Computed values

hexagonal Co4 Ta1 W1 (space group P63mc, no. 186) was studied in DFT (r2SCAN), where its ΔH_f equals 0.06 eV/atom.
A neutral C interstitial in PtNi5Al6 (space group Cmmm) (36-atom cell) was studied in HISS, where its D(E) averaged from about 0.4 eV below to about 0.4 eV above E_F equals 0.241 states/eV per atom.
the tetragonal Ca1 Pt2 Sc1 Ti1(100) surface (space group I-4m2, no. 119) (film thickness 13.1 Å) was studied in SevenNet-0 (machine-learned potential), where its surface formation energy equals 0.86 J m-2.
Within hybrid DFT (HSE06), the N_i^0 defect in tetragonal Mn1 Nb8 (space group I4/mmm, no. 139) (periodic cell with 27 atoms) (remark: doubtful) is found to have a D(E) averaged from about 0.4 eV below to about 0.4 eV above E_F of 0.779 states/eV per atom.